DFT results

| crystal | space group | case | method | remark | result |
|---|---|---|---|---|---|
| gaseous MnO(OH)2 | - | name: dihydroxooxomanganese | ωB97M-V without VV10//ωB97X-D3(BJ) | not checked against measurements | mean static electronic polarizability 6.54 Å³ |
| cubic GaAs | F-43m | in biaxial tension in (111), equal strains in the plane, free along its normal | r2SCAN meta-GGA | - | volume change (at 12% biaxial strain) 20.3 %; volume change (at 14% biaxial strain) 23.8 %; volume change (at 16% biaxial strain) 27.4 %; volume change (at 18% biaxial strain) 31.2 %; volume change (at 20% biaxial strain) 34.9 %; volume change (at 22% biaxial strain) 38.8 % |
| gaseous MoF5(SMe) | - | name: pentafluoro(methanethiolato)molybdenum | B2GP-PLYP-D3(BJ)//ωB97X-D3(BJ) | not checked against measurements | vertical ionization energy 10.60 eV; adiabatic ionization energy 9.68 eV; vertical electron affinity 2.85 eV; adiabatic electron affinity 3.67 eV; anion vertical detachment energy 4.65 eV |
| [1-100] symmetric tilt grain boundary with (11-27) boundary plane in hcp Re | - | - | r2SCAN meta-GGA | not checked against measurements; may depend on the cell's size | work of separation to the crystal's plain, relaxed faces 5.45 J/m² |
| gas-phase dissociation Si(O)HMe⁺ → Si(O)Me⁺ + H | - | - | ωB97M-V//ωB97X-D3(BJ) | not checked against measurements; the ion is at best metastable | dissociation energy at 0 K 1.81 eV |
| gaseous Rh(C2H4)(CO)⁺ | - | cation of: carbonyl(ethylene)rhodium | ωB97M-V//ωB97X-D3(BJ) | a ground state's spin is unsure | ground-state spin multiplicity 1 |
| α-quartz SiO2 | - | fluorine-zirconium pair (F_O–Zr_Si), charge -1, atom: F with 1 Zr at 1.99 Å and 1 O at 2.54 Å, part of the defect | r2SCAN ΔSCF | such values missed their lab check, which had only other elements | core-level F 1s binding-energy shift (relative to F on O's site at charge +1) -7.53 eV; initial-state part of the F 1s shift (relative to F on O's site at charge +1) -6.68 eV; final-state (screening) part of the F 1s shift (relative to F on O's site at charge +1) -0.85 eV |
| Bi adatom on freestanding 1H-MoS2 (monolayer) with one Mo atom substituted by Nb | - | - | r2SCAN+rVV10 | not checked against measurements; assumes that the spin changes freely | barrier to pass through the sheet from where it lands 7.82 eV |
| the aqueous reaction HF + SiH3(OH) → SiH3F + H2O | - | undissociated molecules at 1 mol/L in pure water, no explicit solvent | ωB97M-V/SMD//B3LYP-D4 | checked against only a few measurements; the continuum hydrates HF too weakly | Gibbs energy of reaction at 25 °C -32.3 kJ/mol; electronic energy of reaction -41.3 kJ/mol |
| hydroxylated alpha-phase Al2O3 (0001) with 15.3 × 10¹⁴ bridging OH groups per cm² | - | C atom (bonded to 3 H and C; one of 3 alike) of intact adsorbed GaEt3, coverage 0.73 per nm² | PBEsol ΔSCF on r2SCAN+rVV10 geometries | its lab check passed, but had no case like this | core-level C 1s binding energy (from the vacuum level of the adsorbate-free surface, calibrated to one measured line) 288.86 eV |
| InGaZnO4 (amorphous, low density, 4.75 g/cm³) | - | Ga atom (bonded to 4 O; 2.68 Å from the defect) at interstitial H (charge +1; as a hydroxyl; nearest metals Ga at 2.5 Å, Ga at 2.7 Å, In at 2.8 Å, Ga at 3.3 Å and Ga at 3.9 Å) | r2SCAN meta-GGA | such values missed their lab check; a learned potential made the glass; includes a lasting rearrangement of the glass | quadrupole coupling C_Q of ⁷¹Ga -26.5 MHz; field-gradient asymmetry η 0.35 |
| Σ3 [1-10] (441)/(225) ATGB in rocksalt MgO | - | - | r2SCAN meta-GGA | from thin grains and few k-points, so it can be tenths of an eV off; the two grains' band edges are offset, which narrows the gap | highest occupied level relative to the bulk valence band maximum 0.84 eV; lowest empty level relative to the bulk conduction band minimum -1.21 eV |
| amorphous In-Ga-Zn-O (In:Ga:Zn = 1:2:1) | - | O atom (bonded to 1 In, 1 Ga and 1 Zn; 3.96 Å from the defect) at an O vacancy (charge 0; the missing O was bonded to 3 Ga; nearest metals Ga at 1.6 Å, Ga at 1.6 Å, Ga at 2.4 Å, Ga at 3.2 Å and Zn at 3.4 Å) | r2SCAN meta-GGA | such values missed their lab check; a learned potential made the glass | quadrupole coupling C_Q of ¹⁷O 5.66 MHz; field-gradient asymmetry η 0.58 |
| MgAl2O4 spinel | Fd-3m | indium replacing aluminum (In_Al), with the pure elements as reservoirs | rev-vdW-DF2 with HSE06 band edges | not checked against measurements | formation energy with Fermi level in mid gap 4.92 eV; most stable charge with Fermi level in mid gap 0.00 e |
| Al substituting for Sc at the asymmetric 35.4° grain boundary (1 -4 1)/(-11 -4 5) (Σ27) in L12 Al3Sc | - | lowest arrangement found, 0.94 antisite atoms per nm² | LAK + Landauer transport | the same calculation in r2SCAN missed its lab check on pure metals' clean boundaries | specific resistance 1.65 fΩ m²; mean electron reflection probability (incident from the (1 -4 1) grain) 49.1 %; mean electron reflection probability (incident from the (-11 -4 5) grain) 47.9 %; Landauer conductance per area 0.2933 ×10¹⁵ S/m² |
| amorphous Si3N4 surface with 4.3 F/nm² and 4.3 NH/nm² | - | etch step (*N)2SiF2 + HF(g) + H2O(g) → (*N)SiF3 + *NH + H2O(g) (HF breaking the Si-N back bond, with H2O as the proton's relay; once the site has reacted with 1 HF), at the Si that starts bonded to F at 1.58, F at 1.58, N at 1.72 and N at 1.74 Å, whose 1.72 Å bond breaks, 1.16 nm² cell | HSE06-D3(BJ)//r2SCAN+rVV10 | not checked against measurements; one patch of a glass that a learned potential made; one site of one small amorphous model; the surface is metastable, as it has a lower form | co-adsorption energy of both molecules before reaction (negative if bound) -1.10 eV; reaction energy (from the separated reactants to the separated products, at the best site found) -1.37 eV |
| one excess Ir atom in hydrogenated a-SiCN at 39 at.% H | - | charge +1, mean over cells' lowest sites | r2SCAN meta-GGA | this method missed its lab check; the glass is a bond-switching model | distance from Ir to its nearest atom 1.60 Å |
| coherent epitaxial Ti film on W(110) | - | - | RPBE | the same calculation in r2SCAN+rVV10 missed its lab check on wetting | energy per atom to add monolayer 1 from the unstrained bulk metal (negative if it wets) -0.63 eV; energy per atom to add monolayer 2 from the unstrained bulk metal 0.09 eV; energy per atom to add monolayer 3 from the unstrained bulk metal 0.09 eV; change in surface energy from the first monolayer, against the bulk metal -1.39 J/m²; binding energy per atom of the first monolayer against free atoms (positive if bound) 5.44 eV; energy per atom to bury the first monolayer under the substrate's top layer 0.41 eV |
| F on O's site in amorphous In-Ga-Zn oxide (In:Ga:Zn = 5:1:6) | - | at an O site originally bonded to Zn at 2.02 Å, In at 2.14 Å, Zn at 2.24 Å, In at 2.36 Å | HSE06 (relaxed in HSE06) | a learned potential made the glass; not checked against measurements; one site in one model; the ion has left its site, so it's more like an interstitial near a neutral vacancy | transition level below conduction band (+1/-1) -0.77 eV |
| aqueous conversion of [PbF2(H2O)] (distorted trigonal pyramidal, singlet) to [PbF2] (bent, singlet) | - | balanced by liquid water | LC-ωPBE-D3(BJ)/SMD//B3LYP-D4 with no outer waters | not checked against measurements | standard Gibbs energy change at 25 °C 4.3 kJ/mol |
| amorphous SiOₓ with x = 1.5 (modelled as Si44O66) | - | reaction Si-Si + H2O → Si-OH + H-Si of one molecule with one Si-Si bond, at one 2.42 Å bond picked for a low transition state and for a low product, with the attacked Si bonded to 2 O and 2 Si, and the leaving Si to 2 O and 2 Si at angles of 102°, 111° and 117° to the bond | PBE0-D3(BJ) on r2SCAN+rVV10 geometries | the same calculation in r2SCAN+rVV10 missed its lab check on reaction energies; the glass is a bond-switching model | reaction energy (from the free gas and the empty glass, negative if favourable) -1.29 eV |
| M-phase (P21/c) HfO2 (011) film with 8 layers of metal ions and vacuum on both sides | - | with 1 NH3 taken up on each face per 37 Å² cell | r2SCAN+rVV10 | not checked against measurements | surface stress along the cell's 5.09 Å edge (positive if tensile) -2.53 N/m; surface stress perpendicular to the cell's 5.09 Å edge (positive if tensile) 1.94 N/m; magnitude of the shear surface stress along the cell's 5.09 Å edge 0.04 N/m |
| Si0.5Ge0.5(100)-(2×1), with one Cl on each dimer atom | - | etch step (*Ge)SiCl3 → *GeCl + SiCl2(g) (SiCl2 leaving; once the site has reacted with 2 HCl), at the Si that starts bonded to Cl at 2.03, Cl at 2.03, Cl at 2.04 and Ge at 2.43 Å, whose 2.03 Å bond breaks, whose 2.43 Å bond breaks, 1.22 nm² cell | rev-vdW-DF2//r2SCAN+rVV10 | not checked against measurements; includes the strain of a crowded layer; may include the relief of strain in an etched pit; one random arrangement of the alloy | reaction energy (to the adsorbed products, before desorption) 1.24 eV |
| dipolar dissociation (DD) channel e⁻ + CHFBrI → H⁻ + [CFBrI]⁺ + e⁻ (gas phase) | - | - | B2GP-PLYP-D3(BJ)//ωB97X-D3(BJ) | not checked against measurements | thermochemical threshold energy at 0 K 11.22 eV |
| Cl_O in amorphous In-Ga-Zn-O (In:Ga:Zn = 1:3:2) | - | at an O site originally bonded to Ga at 1.89 Å, Zn at 1.99 Å, Zn at 1.99 Å, Zn at 2.00 Å | DD-PBE0 | a learned potential made the glass; not checked against measurements; one site in one model; the ion has left its site, so it's more like an interstitial near a neutral vacancy; includes a lasting rearrangement of the glass | transition level below conduction band (+1/-1) -0.27 eV |
| single Sn atom on freestanding pristine monolayer MoSe2 in the 1H phase | - | - | rev-vdW-DF2 on r2SCAN+rVV10 geometries | not checked against measurements; assumes that the spin changes freely | barrier to pass through the sheet from where it lands 4.24 eV |
| monoclinic As2Se3 | P21/c | bromine replacing selenium (Br_Se), on the 4e site with 2 As neighbours at a mean 2.43 Å | r2SCAN+rVV10 | - | distance from the Br atom to its nearest neighbour, As (charge +1) 2.44 Å; displacement of the Br atom from the lattice site (charge +1) 0.12 Å; distance from the Br atom to its nearest neighbour, As (charge 0) 2.49 Å; displacement of the Br atom from the lattice site (charge 0) 0.39 Å; distance from the Br atom to its nearest neighbour, As (charge -1) 2.87 Å; displacement of the Br atom from the lattice site (charge -1) 1.04 Å |
| monoclinic Ga2O3 | - | aluminum-oxygen pair (Al_Ga–O_i), charge +1, spin 1/2, on the Ga site with 6 O at a mean 2.00 Å, about C1 symmetry, nucleus: Ga with 4 O at 1.79 to 2.06 Å, 2.41 Å from the atom with the most spin | HSE06 hybrid DFT | - | quadrupole coupling eQVzz/h of ⁶⁹Ga 77.7 MHz; field-gradient asymmetry η 0.16; net spin on the atom (in its Voronoi cell) -0.002 electrons; net s spin on the atom (in its PAW sphere) -0.001 electrons; net p spin on the atom (in its PAW sphere) -0.002 electrons |
| 4H-SiC | P63mc | Ca on Si's site, on the quasi-cubic site of Si, net spin 1 μB at charge -1 and 0 μB at charge -2 | HISS | from an extrapolated curve; such barriers missed their lab check, and real ones can be far lower | classical capture barrier from the configuration-coordinate curves (hole capture at charge -2) 1.03 eV |
| gas-phase reaction ZrCp(NMe2)3 + H2O → ZrCp(NMe2)2(OH) + HNMe2 | - | - | transition-state theory on r2SCAN-D4//PBE0-D3(BJ) | not checked against measurements; the reactants first form a complex; the barrier from the reactants' complex may be much higher | log10 of the rate per molecule in s⁻¹ under 100 Pa of the co-reactant (200 °C) 2.8; log10 of the rate per molecule in s⁻¹ under 100 Pa of the co-reactant (300 °C) 2.6; log10 of the rate per molecule in s⁻¹ under 100 Pa of the co-reactant (400 °C) 2.5 |
| an isolated pair of neutral B and In atoms | - | lowest electronic state found, positive if the In end is positive | scalar-relativistic r2SCAN | - | dipole moment (1.5 Å apart) 1.29 D; dipole moment (1.6 Å apart) 1.28 D; dipole moment (1.8 Å apart) 1.44 D; dipole moment (2 Å apart) 1.76 D |
| amorphous In-Ga-Zn oxide (In:Ga:Zn = 10:1:1) | - | O atom (of a hydroxyl; neighbours Ga at 1.99 Å (which has 5 O), In at 2.23 Å (4 O), In at 2.33 Å (6 O); H at 1.033 Å; 1.03 Å from the defect) at an O vacancy holding two H (charge +2; as one H on metal and a hydroxyl; the missing O was bonded to 3 In and 1 Zn; nearest metals In at 1.9 Å, In at 2.3 Å, Zn at 2.6 Å, In at 2.8 Å and In at 3.4 Å) | r2SCAN ΔSCF | a learned potential made the glass; without the cell's charged background, about 0.2 eV higher per unit of positive charge | core-level O 1s binding-energy shift (relative to its element's mean in the defect-free film) 1.29 eV |